Simulation summary

Q: What does r2SCAN+rVV10 give for initially bare Ag(100), after adsorbing 18.1 Cl per nm² (1.33 nm² cell) (remark: a rebuilt layer, which a real surface needn't reach; from a provisional projection)?
A: The mean Cl–Ag pair ICOHP for added Cl located more than 0.6 Å below the topmost of its 5 bonded Ag is -0.70 eV and the mean Cl–Ag bond index ICOBI for added Cl located more than 0.6 Å below the topmost of its 5 bonded Ag is 0.11.